Computed values

crystal  space group  theory  result
Bi$_{11}$O$_{20}$P  P1  r²SCAN  electron density of states mass 6.4 m_e; effective density of conduction states at 300 K 4.1e+20 per cm³; distance to the next conduction band 1.55 eV; hole mass 7.4 m_e; hole density of states mass 7.7 m_e; effective density of valence states at 300 K 5.4e+20 per cm³
Bi$_5$Rh$_5$Nb$_4$  I-4  r²SCAN  electron density of states mass 1.6 m_e; effective density of conduction states at 300 K 5.2e+19 per cm³; distance to the next conduction band 0.16 eV; hole mass 1.4 m_e; hole density of states mass 3.9 m_e; effective density of valence states at 300 K 1.9e+20 per cm³
CrP$_2$O$_7$  P-1  r2SCAN+U  electron density of states mass 8.7 m_e; effective density of conduction states at 300 K 6.4e+20 per cm³; distance to the next conduction band of its spin 0.14 eV; hole mass 8.0 m_e; hole density of states mass 12 m_e; effective density of valence states at 300 K 1.1e+21 per cm³
K$_3$NS$_2$O$_6$·H$_2$O  P-1  r²SCAN  electron density of states mass 0.54 m_e; effective density of conduction states at 300 K 1e+19 per cm³; distance to the next conduction band 1.71 eV; hole mass 24 m_e; hole density of states mass 17 m_e; effective density of valence states at 300 K 1.7e+21 per cm³